We ran DFT (PBE) on Y₅Al₃O₁₂ (P-1) (remark: doubtful) and found that its direction-averaged hole mass mh (harmonic mean) is 1.186 m₀.
When spinel MgGa2O4 (Fd-3m) (-3% biaxial strain in the (001) plane) is calculated with DFT (LDA) (remark: doubtful), the direction-averaged hole mass mh (harmonic mean) is 1.402 m₀.
When wurtzite aluminum nitride (under uniaxial strain of -4.5% in the [11-20] direction, other dimensions fixed) is calculated with DFT (r2SCAN), the direction-averaged hole mass mh (harmonic mean) is 0.843 m₀.
We ran DFT (r2SCAN) on BaSr₂Zr₃O₉ (P-3m1) (remark: doubtful) and found that its direction-averaged hole mass mh (harmonic mean) is 1.276 m₀.
When CdZrN2 (R-3m) is calculated with WC (remark: doubtful), the direction-averaged hole mass mh (harmonic mean) is 0.607 m₀.
When BaLaGaO₄ (I4mm) is calculated with DFT (PBEsol), the direction-averaged hole mass mh (harmonic mean) is 1.583 m₀.
We ran DFT (PBE) on ordered Sn₀.₅Si₀.₅O₂ (P2₁) (remark: doubtful) and found that its direction-averaged hole mass mh (harmonic mean) is 5.334 m₀.
When cubic lanthanum aluminate (under uniaxial strain of +3% in the [110] direction, other dimensions fixed) is calculated with r2SCAN+D3(BJ), the direction-averaged hole mass mh (harmonic mean) is 0.928 m₀, the E_strained − E_unstrained is 12.13 meV/atom and the uniaxial normal stress (compression negative) is 11.61 GPa.